| Crystal | Symmetry | Theory | Result |
|---|---|---|---|
| intermetallic HfTiSn | P63/mmc | DFT-r2SCAN | current spin polarization (I_maj − I_min)/(I_maj + I_min) 0.0 %; minimum plasma frequency over all directions 1.08 eV; largest principal value of the plasma frequency tensor 1.40 eV; ρ0λ 95.0 10⁻¹⁶ Ω m²; ρ0λ along the optimal transport axis 72.6 10⁻¹⁶ Ω m²; resistivity times electron mean free path along the axis where the product is largest 112.4 10⁻¹⁶ Ω m² |
| Hg3I2In2Se5 | P1 | r²SCAN+rVV10 | magnetic moment 0.00 μB/atom |